{"formula": "RhSbS3", "sg": "P21/m", "xc": "DFT (LDA)", "volume [Å³ per atom]": 19.5}
{"formula": "Cd₂HgS₂Te", "sg": "I-4m2", "xc": "DFT (r2SCAN)", "volume [Å³ per atom]": 28.6}